DFT results

crystal & space group & functional & mean atomic volume [Å³ per atom] \\
\hline
LiLu2Pt3 & P63/mmc & r²SCAN & 17.3 \\
NaMn2SbTe & P4/nmm & r²SCAN+rVV10 & 26.0 \\
Li3BaMg & Cm & r²SCAN & 30.3 \\
Li2Cu3Al & P-3m1 & r²SCAN & 12.3 \\
URhSi & P-62m & r²SCAN & 17.8 \\
Li3Mg3As2P & P3m1 & r²SCAN & 19.0 \\
Tl2BiInO4 & C2/c & r²SCAN & 19.6 \\
chalcopyrite BeSiAs2 & I-42d & r²SCANh & 18.8 \\